Computed values

Ca2AgTeO6 (P1, no. 1); r²SCAN; highest spin moment in any atom-centred sphere: 0.43 μB
V3Rh2Pd3 (Immm, no. 71); r²SCAN; highest spin moment in any atom-centred sphere: 1.90 μB